PBEsol gives Mg₄Cd₄S₇Se [P3m1, trigonal] an electron effective mass of 0.18 m0.
HSE06 predicts that HfZr₃S₆Se₂ [R3̄m, rhombohedral] has a calculated Eg^dir of 0.948 eV and a direction-averaged hole mass mh (harmonic mean) of 0.481 m0.
vdW-DF2 predicts that FePt₄Ni₄ [I4/mmm, tetragonal] (-1.6% uniaxial strain along [100]) has a calculated band-gap energy of 0.00 eV.
r2SCAN predicts that CrIr₂Sn [Fm3̄m, cubic] has a density of states within about 0.2 eV of the Fermi energy of 0.611 states/eV per atom, an average electron speed at the Fermi level of 2.477 10⁵ m/s, a near-EF spin polarization of 94.08 % and a maximum local spin moment of 3.222 μB.
r2SCAN+D3(BJ) predicts that ZrTiSe2S2 [P2/m] (+0.75% biaxial strain in the (100) plane) has a strain energy per atom of 1.083 meV/atom and a mean in-plane stress σ∥ (positive = tensile) of 1.155 GPa.
PBEsol predicts that Co₂Ru₂GeSi [P4mm, tetragonal] has a ρ_calc of 8.812 g cm⁻³, a ⟨dNN⟩ of 2.346 Å, a lattice constant a of 3.696 Å, a unit-cell parameter c of 5.802 Å and an avg. NN distance at the Ru site (12 neighbors) of 2.574 Å.
SCAN+rVV10 gives MgTiO₃ [R32, rhombohedral] (R32 order with 75% unlike pairs) a calculated band-gap energy of 3.26 eV. As measured, MgTiO3 (geikielite, R-3) has a band gap of 3.7 eV.
LAK gives RbRuTe₂ [C2/c, monoclinic] (at 1.5 GPa) a density of states within about 0.2 eV of the Fermi energy of 0.600 states/eV per atom.
SevenNet-0 (machine-learned potential) predicts that MgB₄ [Pnma, orthorhombic] (+2.4% biaxial strain in the (100) plane) has a strain energy per atom of 9.054 meV/atom and a mean in-plane stress σ∥ (positive = tensile) of 6.853 GPa.
HSE12s predicts that AgC2N3 [Pnma] (+2.4% biaxial strain in the (100) plane) has a calculated Eg^dir of 5.295 eV.
rev-vdW-DF2 gives NbPt₂Se₄Te₂ [Cm, monoclinic] (-0.5% uniaxial strain along [010]) a density of states within about 0.2 eV of the Fermi energy of 0.473 states/eV per atom, a strain energy per atom of 0.142 meV/atom and a uniaxial stress (+ tensile, − compressive) of -0.433 GPa.
MACE-MPA-0 (machine-learned potential) gives AlInN2 [P21/m] (remark: doubtful: it includes the strain energy of another functional's geometry) a formation energy per atom of 0.14 eV atom⁻¹.
PET-MAD-S 1.6 (machine-learned potential) predicts that HfTiO4 [P-421m] (-1.6% biaxial strain in the (001) plane) has a strain energy per atom of 6.926 meV/atom and a mean in-plane stress σ∥ (positive = tensile) of -6.195 GPa.
HSE06 gives TeSe [F4̄3m, cubic] (remark: doubtful: it includes the strain energy of another functional's geometry) a ΔE relative to P1 of 607.3 meV/atom.
PET-OMat-S (machine-learned potential) gives MnFe5Co2 [I4/mmm] an atomic volume of 11.4 Å³ per atom.
WC predicts that Sc₂SSe₂ [Immm, orthorhombic] (remark: doubtful: the gap is so narrow that the bands may be crossed or inverted) has a calculated Eg^dir of 0.843 eV.